First-principles data

Compound, Case, Theory, Remark, Result
surface reaction MoOCl4_ads → MoOCl3_ads + Cl_ads on single-crystal Mo(110), -, rev-vdW-DF2, this method puts whole depositions too far uphill, "energy change of the surface reaction, each species adsorbed on its own -1.06 eV"
bare rutile-phase TiO2(110) slab, "etch step *OH + *OH → *O + H2O(g) (H2O forming from OH and a neighbouring OH; once the site has reacted with 2 HF), surface unit cell of 1.15 nm²", rev-vdW-DF2//r²SCAN+rVV10, not checked against measurements; sensitive to the slab's thickness; the initial surface may have a lower form, "net reaction energy after product desorption 1.85 eV; ΔEr for forming the adsorbed products, before they desorb 0.40 eV"
surface reaction ScI2* + H* ⟶ ScI* + HI* on the Al/Sc-terminated Al3Sc(111) slab, -, optB88-vdW//rev-vdW-DF2, this method puts whole depositions too far uphill, "energy change of the surface reaction, each species adsorbed on its own 2.68 eV"
reaction iPr-amd* → CH3CH(CH3)NC(CH3)NC(CH3)CH3* + H* on Co/Si-terminated CoSi(100), "iPr-amd: N,N'-diisopropylacetamidinate", optB88-vdW//rev-vdW-DF2, not checked against measurements, "energy change of the surface reaction, each species adsorbed on its own 0.37 eV"
the reaction CH3NHCH2* → CH3NHCH* + H* on Si-terminated CoSi2(111), -, r²SCAN+rVV10//rev-vdW-DF2, not checked against measurements, "energy change of the surface reaction, each species adsorbed on its own 0.10 eV"
the reaction Ru(chd)* → Ru* + chd* on Ru(10-11), "chd: 1,3-cyclohexadiene", optB88-vdW//rev-vdW-DF2, this method puts whole depositions too far uphill, "energy change of the surface reaction, each species adsorbed on its own -0.03 eV"
amorphous SiO2 surface with an OH density of 4.1 nm⁻², "reaction O-H* + SiH2I2 → O-SiHI2* + H2, 1.45 nm² surface unit cell", HSE06-D3(BJ)//r²SCAN+rVV10, not checked against measurements; one patch of a glass that a learned potential made; the slab has a lower form, "reaction energy before product desorption, relative to the separated reactants -1.18 eV; overall reaction energy, separated reactants to separated products -1.12 eV; energy of desorption of the volatile product 0.06 eV"
reaction CH4* → CH3* + H* on Al/Ni-terminated NiAl(110) precovered with 5.3 CH3 per nm², 0.94 nm² surface supercell, r²SCAN+rVV10//rev-vdW-DF2, not checked against measurements, "energy change of the surface reaction, each species adsorbed on its own 0.29 eV"
conversion of Mo((CH3)3CN) to Mo plus (CH3)3CN (all adsorbed) on a Mo5Si3(110) slab terminated by Si atoms, -, rev-vdW-DF2, this method puts whole depositions too far uphill, "energy change of the surface reaction, each species adsorbed on its own 0.39 eV"
surface reaction cyclo[CH2CH2CH2CH2CH](ads) → cyclo[CH2CH2CH2CHCH](ads) + H(ads) on Rh(211), -, r²SCAN+rVV10//rev-vdW-DF2, not checked against measurements; the slab's lower magnetic state isn't used, "energy change of the surface reaction, each species adsorbed on its own -0.58 eV"
step in which surface-bound Al(CH3CH(CH2)CH3)2 and RhCl(PF3)2 react to leave Al(CH3CH(CH2)CH3)2Cl and Rh(PF3)2 bound to the (110) face of RhAl terminated by aluminum and rhodium, -, RPBE//rev-vdW-DF2, this method puts whole depositions too far uphill; an adsorbate has partly split, "energy change of the surface reaction, each species adsorbed on its own -0.77 eV"
the reaction Ir(CH3C(O)CC(CH3)O)* → Ir* + CH3C(O)CC(CH3)O* on Ir(211), -, r²SCAN+rVV10//rev-vdW-DF2, this method puts whole depositions too far uphill, "energy change of the surface reaction, each species adsorbed on its own -0.13 eV"
SiBr2Cl2* → SiBrCl2* + Br* on Si-terminated TiSi(210) (b < c < a), -, r²SCAN+rVV10//rev-vdW-DF2, not checked against measurements, "energy change of the surface reaction, each species adsorbed on its own -1.74 eV"
Ta(CH3O)5* → Ta(CH3O)4* + CH3O* on Al-terminated Al3Ta(110), -, RPBE//rev-vdW-DF2, this method puts whole depositions too far uphill, "energy change of the surface reaction, each species adsorbed on its own -0.06 eV"
surface reaction SiHF3_ads → SiF3_ads + H_ads on single-crystal W(110), -, r²SCAN+rVV10//rev-vdW-DF2, not checked against measurements, "energy change of the surface reaction, each species adsorbed on its own -1.93 eV"
breakdown of CH2NC already adsorbed on Ni/Si-terminated NiSi(111) into CH2* and CN*, -, rev-vdW-DF2, not checked against measurements, "energy change of the surface reaction, each species adsorbed on its own -0.09 eV"
SiI2CH3* → CH3* + SiI2* on Si-terminated Mo3Si(110), -, r²SCAN+rVV10//rev-vdW-DF2, not checked against measurements, "energy change of the surface reaction, each species adsorbed on its own 0.50 eV"
unpassivated clean GaAs(110) surface, "reaction Bi (adatom) + As (top layer) → Bi (top layer) + As (adatom) (an adatom's exchange into the top layer), surface cell area 1.35 nm²", HSE06-D3(BJ)//r²SCAN+rVV10, not checked against measurements, ΔE_rxn 0.83 eV
reaction Ta(HN(CH3)2)N* → TaN* + HN(CH3)2* on N-terminated ε-TaN(10-11), -, optB88-vdW//rev-vdW-DF2, this method puts whole depositions too far uphill, "energy change of the surface reaction, each species adsorbed on its own -0.19 eV"
bare TiN(100), "reaction MoCl5 → MoCl4* + Cl* at a full inhibitor layer of hexanethiol (bound by HexSH → C6H13S* + ½ H2; 5.6 per nm²), 1.78 nm² cell", r²SCAN+rVV10, "not checked against measurements; other bonds change too; the inhibitors move aside, over an unknown barrier", "reaction energy before product desorption, relative to the separated reactants -0.08 eV"
Si(111) with one H on each top Si atom, "etch step (*Si)SiF3 + HF(g) + H2O(g) → *SiH + H2O(g) + SiF4(g) (HF breaking the last Si-Si back bond, with H2O as the proton's relay; once the site has reacted with 2 HF), surface unit cell of 1.15 nm²", HSE06-D3(BJ)//r²SCAN+rVV10, not checked against measurements; the product probably lies well above its usual form, "overall reaction energy, separated reactants to separated products -0.76 eV"
elementary step Al(C2H5)3F* → Al(C2H5)3* + F* on the Al-terminated (110) surface of γ-TiAl, -, rev-vdW-DF2, this method puts whole depositions too far uphill, "energy change of the surface reaction, each species adsorbed on its own 0.30 eV"
bare (111) face of copper, "reaction [C2H5S]* + HfCl4 → Cl* + [C2H5S]HfCl3 at a full inhibitor layer of ethanethiol (bound by EtSH → C2H5S* + ½ H2; 6.1 per nm²), 1.48 nm² surface unit cell", rev-vdW-DF2//r²SCAN+rVV10, not checked against measurements, "reaction energy before product desorption, relative to the separated reactants 0.98 eV"
reaction chain-C6* → CCCC* + C2* on Ru/Si-terminated CsCl-type RuSi(110), chain-C6: a chain of bare carbon atoms, rev-vdW-DF2, not checked against measurements; the surface itself rearranges, "energy change of the surface reaction, each species adsorbed on its own 0.89 eV"